Calculated properties

With HSE06 ΔSCF on r²SCAN geometries, we obtain for the nearest metal to an H on metal at an O vacancy holding one H (charge +1) in amorphous In-Zn oxide (In:Zn = 1:1) (remark: not checked against measurements; a learned potential made the glass; some sites include a lasting rearrangement of the glass) an In 3d ΔBE spread (1σ over the 7 selected sites that are In) of 0.30 eV.
Calculations on a metal with a share of the trapped electrons at an O vacancy holding one H (charge -1; with two electrons trapped on metals) in amorphous InGaZnO4 cooled from the melt at 270 K/ps with r²SCAN ΔSCF (remark: not checked against measurements; a learned potential made the glass; most sites may ionize in a larger cell; some sites aren't minima in HSE06; most sites include a lasting rearrangement of the glass; most sites are probably less stable than at charge +1) yield an In 3d ΔBE spread (1σ over the 28 selected sites that are In) of 0.38 eV.